Computed values

TiSnS4 [Imma] was studied in PBEsol, where its cell volume per atom equals 21.4 Å^3/atom.
Within PBE+D3, Na3Ba2SrP3 [Amm2] (remark: doubtful: the cell isn't fully relaxed) is found to have a cell volume per atom of 27.4 Å^3/atom.